DFT results

K2GdAlSe4 (space group I-42m) / r2SCAN+rVV10 / net magnetization 0.88 μB/atom
silver bismuth disulfide (space group Pnma) / r2SCAN+D4 / net magnetization 0.00 μB/atom
KBaVP2 (space group C2/m) / r2SCAN / net magnetization 0.00 μB/atom
Cs2MgH4 (space group I4/mmm) / r2SCAN / net magnetization 0.00 μB/atom